Computed values

With RPBE//r²SCAN+rVV10, we obtain for the reaction Cl* + H* → HCl(g) (recombinative desorption) at two neighbouring rebonded atoms at a step's foot (Si-Cl and Si-H) on otherwise adsorbate-free Si(001)-(2×1) slab containing rebonded SB steps (surface cell area 4.73 nm²) (remark: not checked against measurements; a structure isn't fully relaxed; other bonds change too; the steps were kept buckled, though a level form with spins is lower in some methods) a reaction energy (to the separated products) of 2.52 eV.

With ωB97M-V//ωB97X-D3(BJ), we obtain for the gas-phase dissociation TaCl4(NEt2)⁺ → TaCl4 + NEt2⁺ (rearranged) (remark: not checked against measurements; the ion is at best metastable) a dissociation energy at 0 K of -0.07 eV.

With r²SCAN+rVV10//rev-vdW-DF2, we obtain for the reaction IrCl(CO)3(g) + Al(CH3)2Cl(g) + 1/2 H2(g) → Ir(s) + Al(CH3)Cl2(g) + 3 CO(g) + CH4(g) (remark: this method missed its lab check, putting depositions too far uphill) an electronic reaction energy of 0.25 eV, a reaction free energy with each gas at 1 bar (200 °C) of -1.34 eV, a reaction free energy with each gas at 1 bar (300 °C) of -1.65 eV and a reaction free energy with each gas at 1 bar (400 °C) of -1.96 eV.

With PBE0-D3(BJ), we obtain for gaseous NbF5(SMe2) a dipole moment of 4.63 D, a HOMO energy of -8.21 eV, a calculated HOMO-LUMO gap of 5.65 eV, a zero-point energy of 234.2 kJ/mol, a standard entropy at 298 K of 472 J/(mol K) and a harmonic wavenumber of the strongest infrared band of 672 cm-1.

Calculations on an O atom (bonded to 3 In; 3.81 Å from the defect) at an O vacancy (charge 0; the missing O was bonded to 2 In and 1 Ga; nearest metals Ga at 1.7 Å, In at 1.9 Å, In at 2.7 Å, In at 3.5 Å and In at 3.6 Å) in amorphous InGaZnO4 with HSE06 on r²SCAN geometries (remark: such values missed their lab check; a learned potential made the glass) yield a quadrupole coupling C_Q of ¹⁷O of 4.84 MHz.

With HSE06 on r²SCAN geometries, we obtain for an O atom (bonded to 2 In and 2 Ga; to 1 In and 2 Ga without the defect; 2.93 Å from the defect) at an O vacancy (charge +2; the missing O was bonded to 1 In and 2 Ga; nearest metals Ga at 1.8 Å, Ga at 2.2 Å, In at 2.7 Å, Ga at 3.5 Å and Ga at 3.5 Å) in amorphous In-Ga oxide (In:Ga = 1:2) (remark: such values missed their lab check; a learned potential made the glass; includes a lasting rearrangement of the glass) a quadrupole coupling C_Q of ¹⁷O of 3.28 MHz.

Calculations on the formation of [Mo(NH3)(H2O)5]³⁺ from [Mo(H2O)6]³⁺ and NH3 in water with loss of H2O with ωB97M-V/SMD//B3LYP-D4 with 12 explicit outer waters (remark: this method missed its lab check; the method's mean absolute error on like measurements is 1.8 log units) yield a log10 of the binding constant at 25 °C of 7.6 and a standard Gibbs energy of reaction at 25 °C of -43.3 kJ/mol.

With r²SCAN + Boltzmann transport with a constant mean free path, we obtain for CaPd3O4 [#223] (after r2SCAN structural relaxation) (remark: this method missed its lab check; it has a gap, or nearly one, in some functional, so may be no metal; the bands' parts of the mean Hall coefficient nearly cancel, so unequal scattering could change even its sign) an apparent carrier density from the size of the mean Hall coefficient at 295 K of 8.80 ×10²² cm⁻³ and a Hall mobility at 295 K per nm of mean free path of 0.0649 cm²/(V s).

With PBEsol + non-self-consistent spin-orbit coupling on rescaled r²SCAN geometries, we obtain for a free-standing 0.81 nm diameter [10-10] nanowire of MoP [P-6m2] (20 atoms per repeat, as Mo10P10, 300 K, current along the wire) (remark: not checked against measurements; partly reconstructed from the ideal cut; gapped, so only thermal carriers conduct and the value is very unsure) a ballistic conductance of 0.534 G₀, a ballistic conductance per cross-sectional area of 0.0816 ×10¹⁵ S/m², a ratio to the bulk's ballistic conductance per area of 0.132 and a ratio to the bulk's conductivity (at the same constant relaxation time) of 0.0221.

With HSE06 on r²SCAN geometries, we obtain for a recoiling O atom in HfO2 (monoclinic baddeleyite structure, axes a < b < c, β = 99°, bonded to 4 Hf, 192-atom cell at 0 K, kicked along [1 0.07 0.37], 61° from pointing at a bonded neighbour, on a line that passes 0.9 Å from the O atom 2.8 Å ahead, one trajectory after a recoil of 27.1 eV) (remark: not checked against measurements) a potential energy over the perfect crystal's (at the trajectory's highest frame) of 20.20 eV.

With PBE0-D3(BJ)//ωB97X-D3(BJ), we obtain for the gas-phase dissociative electron attachment e⁻ + BCl2(OtBu) → BCl(OtBu)⁻ (as loosely held pieces) + Cl (remark: not checked against measurements) a thermochemical threshold energy at 0 K of 4.00 eV.

Calculations on Ti(N(CH3)2)2(NH3) adsorbed on N/Ti-terminated TiN(100) with rev-vdW-DF2 (remark: this method missed its lab check) yield a formation energy (against Ti(s), CH4(g), NH3(g) and H2(g)) of 0.88 eV.

Calculations on the reaction CHCC* → CH* + C2* on Si-terminated CoSi2(111) precovered with 8.1 O per nm² (1.12 nm² cell) with r²SCAN+rVV10//rev-vdW-DF2 (remark: not checked against measurements; the surface itself rearranges; the layer rearranges into a lower form than its reference; an adsorbed state may be short-lived; the layer has a lower arrangement that the search missed; the search may have missed a lower arrangement of the layer; may include a further rebuilding of the surface) yield a reaction energy (each species adsorbed separately) of 1.66 eV.

Calculations on NH on Si-terminated NbSi2(10-12) with rev-vdW-DF2 (remark: the surface itself rearranges) yield a net Bader charge on the adsorbate of -1.26 e, a work function change on adsorption (one adsorbate per 1.53 nm²) of -0.17 eV and a highest harmonic wavenumber of the adsorbate of 3392 cm-1.

Calculations on gaseous MoCl2(NCMe) (name: (acetonitrile)dichloromolybdenum) with ωB97M-V without VV10//ωB97X-D3(BJ) (remark: not checked against measurements) yield a mean static electronic polarizability of 14.7 Å³.

With transition-state theory on optB88-vdW//r²SCAN+rVV10, we obtain for (cyclopentadienyl)tris(dimethylamido)hafnium adsorbed on a full inhibitor layer of acetic acid (bound by AcOH + OH* → C2H3O2* + H2O; 3.4 per nm²), less one molecule per cell, on a-SiO2 (4.1 OH/nm²) (surface cell area 1.45 nm², p = 10 Pa) (remark: not checked against measurements; one patch of a glass that a learned potential made; the slab has a lower form; with estimated vibrations) a log10 of the equilibrium fractional coverage by the intact molecule, ignoring reactions (250 °C) of -4.5.

With rev-vdW-DF2, we obtain for the scission of surface-bound IrH into adsorbed Ir and H on the Si-terminated (011) plane of IrSi (Miller indices referred to axes with b < a < c) (remark: this method missed its lab check) an activation barrier from the adsorbed reactant of 0.75 eV.

Calculations on a pair of neutral N and Ta atoms in vacuum (lowest-energy electronic solution found, vs. two non-interacting atoms) with scalar-relativistic CCSD(T) (remark: not checked against measurements) yield an interaction energy (0.2 Å apart) of 8079.3 eV, an interaction energy (0.25 Å apart) of 4922.9 eV, an interaction energy (0.3 Å apart) of 3203.1 eV, an interaction energy (0.35 Å apart) of 2150.5 eV, an interaction energy (0.4 Å apart) of 1480.1 eV and an interaction energy (0.45 Å apart) of 1047.6 eV.

With r²SCAN-D4//ωB97X-D3(BJ), we obtain for dissociative electron attachment to gas-phase Al(O2CH)3 forming O2CH⁻ and Al(O2CH)2 (remark: not checked against measurements) a thermochemical threshold energy at 0 K of 2.45 eV.

Calculations on the elementary step *CH2NH → *CHNH + *H on tetragonal-phase MoSi2(110) with mixed Mo/Si termination with harmonic transition-state theory on RPBE//rev-vdW-DF2 yield a log10 of the forward rate constant in s⁻¹ (200 °C) of 7.4, a log10 of the forward rate constant in s⁻¹ (300 °C) of 8.5, a log10 of the forward rate constant in s⁻¹ (400 °C) of 9.2, a log10 of the backward rate constant in s⁻¹ (300 °C, per site at unit coverages) of 6.9 and a log10 of the reaction probability per collision from the gas (300 °C) of -0.1.

Calculations on CH3CH2I on Ru(0001) with 5.9 preadsorbed CH3 per nm² (1.02 nm² surface supercell) with optB88-vdW//rev-vdW-DF2 (remark: the same calculation in rev-vdW-DF2 missed its lab check on clean surfaces) yield an adsorption energy (negative if bound) of -1.02 eV and a change in adsorption energy from the clean surface (positive if weaker) of 0.38 eV.

Calculations on the gas-phase ligand exchange SiH3N(CH3)2 + Zn(C2H5)2 → SiH3CH2CH3 + Zn(N(CH3)2)(C2H5) with ωB97M-V//ωB97X-D3(BJ) yield a Eckart tunneling factor at the highest transition state (100 °C) of 1, a Eckart tunneling factor at the highest transition state (200 °C) of 1, a Eckart tunneling factor at the highest transition state (300 °C) of 1 and a Eckart tunneling factor at the highest transition state (400 °C) of 1.

With transition-state theory on r²SCAN+rVV10, we obtain for the reaction [C8H17O3P]H* + RuO4 → [C8H17O3P]ORuO2(OH)* at a full inhibitor layer of octylphosphonic acid (bound by OctPO3H2 + NH2* → PC8H18O3* + NH3; 4.3 per nm²), less one molecule per cell, on amorphous Si3N4 film surface with NH2 and NH site densities of 4.3 and 4.3 nm⁻², respectively (surface cell area 1.16 nm², p = 10 Pa) (remark: not checked against measurements; an unconfirmed saddle; its edge-sharing tetrahedra may be unusually reactive; one patch of a glass that a learned potential made; the reference layer relaxed to a lower form; the slab has a lower form; with estimated vibrations) a Arrhenius activation energy of the reaction from the adsorbed state (250 °C) of 0.91 eV, a log10 of the prefactor of the reaction from the adsorbed state in s⁻¹ (250 °C) of 11.9, a log10 of the rate constant of the reaction from the adsorbed state in s⁻¹ (250 °C) of 3.1, a log10 of the reverse rate constant in s⁻¹ (250 °C) of -5.7 and a log10 of the reaction probability per collision (250 °C) of -9.5.

Calculations on an N atom (in C9H17HfN2; bonded to 2 C and Hf, and to Mo of the surface) of reacted HfCp(NMe2)3 (split into C9H17HfN2 (on Mo and O) and C2H6N (on Mo)) on Mo(110), with half a layer of O in threefold hollows (2×1) (coverage 0.89 per nm²) with r²SCAN ΔSCF on r²SCAN+rVV10 geometries (remark: not checked against measurements; other products may be lower) yield a core-level N 1s binding-energy shift (relative to N bonded to 2 C and Hf in gaseous HfCp(NMe2)3, after adding the adsorbate-free surface's work function) of 0.32 eV, an initial-state part of the N 1s shift (relative to N bonded to 2 C and Hf in gaseous HfCp(NMe2)3, after adding the adsorbate-free surface's work function) of 2.45 eV and a final-state (screening) part of the N 1s shift (relative to N bonded to 2 C and Hf in gaseous HfCp(NMe2)3, after adding the adsorbate-free surface's work function) of -2.13 eV.

With PBEsol (partly with r²SCAN force constants) + T-matrix and Boltzmann transport, we obtain for W on Al's site in wurtzite AlN [P63mc] (charge +3, no free-carrier scattering, 1e20 defects/cm³, averaged over directions) (remark: the same calculation in r2SCAN missed its lab check on dopants that give free carriers; the defect's scattering is probably a little low) a reduction of the lattice thermal conductivity at 300 K of 74 % and an added thermal resistivity at 300 K of 9.3 m K/kW.

Calculations on O-site vacancy in 2:1 In:Zn amorphous oxide (cation atomic ratio) (168-atom model no. 6, EF = E_CBM, chemical potential from ½O2) with HSE06 (remark: a learned potential made the glass; not checked against measurements) yield a lowest formation energy plus long-range migration barrier (charge +2) of 2.49 eV.

Calculations on aqueous [Al(C2H5O7P2)(OH)(H2O)3]⁻ (octahedral, singlet, ligand bound by 2 phosphoryl O, protonated at alcohol O and phosphoryl O; ligand, in any protonation state: 1-hydroxyethane-1,1-diphosphonate) with ωB97M-V/SMD//B3LYP-D4 with no outer waters yield a HOMO energy of -9.633 eV, a LUMO energy (may be a diffuse state) of 0.579 eV, a continuum solvation energy of -489.6 kJ/mol and a dipole moment (about the center of mass) of 24.56 D.

Calculations on Si_i in trigonal YOF with r²SCAN with HSE06 band edges (remark: a lower state may be missing; the guest may have taken a host atom's site; an unsure finite-size correction; the host's gap may be too narrow) yield a transition level above valence band (+4/+2) of 3.59 eV and a transition level below conduction band (+4/+2) of 3.05 eV.

With r²SCAN (VASP), we obtain for substitutional B on the Si site at the (5,3) triple Shockley stacking fault on the (0001) plane in SiC [#186] (4H polytype, Zhdanov notation read toward the Si face, charge state -1, relative to its bulk h site on the lower-energy side of the polar fault) (remark: not checked against measurements; uncertain by about 0.01 eV from the potential step across the fault) a site energy (0.9 Å from the fault's middle towards the anion face, in cubic stacking) of 0.110 eV, a site energy (1.6 Å from the fault's middle towards the cation face, in hexagonal stacking) of 0.067 eV, a site energy (3.5 Å from the fault's middle towards the anion face, in cubic stacking) of 0.172 eV, a site energy (4.1 Å from the fault's middle towards the cation face, in cubic stacking) of 0.100 eV and a site energy (13.5 Å from the fault's middle towards the anion face, in cubic stacking) of 0.290 eV.

Calculations on interstitial H in amorphous In-Ga-Zn oxide (In:Ga:Zn = 1:2:1) (171-atom sample no. 8) with r²SCAN + transition-state theory (remark: a learned potential made the glass; the activation energy is too high, to judge by measurements) yield an activation energy of the defect's diffusivity (charge +1, 100 to 400 °C) of 1.60 eV and a log10 of the diffusivity's Arrhenius prefactor in cm²/s (charge +1, 100 to 400 °C) of -0.9.

With ωB97M-V/C-PCM//B3LYP-D4, we obtain for the aqueous reaction HF + [Si(OH)(BH3)(SiH3)2]⁻ → [SiF(OH)(BH3)(SiH3)]⁻ + SiH4 (purely implicit solvation in pure water, undissociated molecules at 1 M) (remark: ωB97M-V favors borates' fluorination far too much, to judge by measurements; continuum solvation is poor at so high a charge) a Gibbs energy of reaction at 25 °C of -150.0 kJ/mol.

Calculations on the reaction O-[C4H12NSi]* + MoO2Cl2 → O-MoOCl2(O[C4H12NSi])* at a full inhibitor layer of (dimethylamino)trimethylsilane (bound by SiMe3(NMe2) → SiC4H12N* + CH3*; 0.9 per nm²) on Al2O3 (amorphous, bare surface) (surface cell area 1.11 nm², p = 10 Pa) with transition-state theory on r²SCAN+rVV10 (remark: not checked against measurements; an unconfirmed saddle; one patch of a glass that a learned potential made; the product can fall back, so it assumes a further step that takes 1 s; with estimated vibrations) yield a log10 of the net rate per site in s⁻¹, ignoring competing reactions (250 °C) of -13.6, a log10 of the net rate per site in s⁻¹, ignoring competing reactions (400 °C) of -9.6 and a log10 of the net rate per site in s⁻¹, ignoring competing reactions (550 °C) of -9.8.